Q: What does PBE give for ordered Zr0.5Ti0.5Ge (space group P-6m2, no. 187)?
A: The ΔH_f is -0.61 eV/atom.

Q: What does LDA give for Sn2OF2 (space group C2/m, no. 12) ((001) plane strained biaxially by -0.5%)?
A: The E_strained − E_unstrained is 0.074 meV/atom and the mean in-plane normal stress in the tension-positive convention is -0.293 GPa.

Q: What does PBEsol give for GaAl2N3 (space group Cm, no. 8) (ordered Cm structure with 39% unlike-atom pairs)?
A: The total energy with respect to the Cm configuration with 44% unlike-atom pairs is 0.361 meV/atom.

Q: What does PBE give for InGaNSb (space group R3m, no. 160) ((10-10) plane strained biaxially by +0.8%) (remark: doubtful)?
A: The average Fermi velocity is 4.056 10⁵ m/s and the E_strained − E_unstrained is 0.705 meV/atom.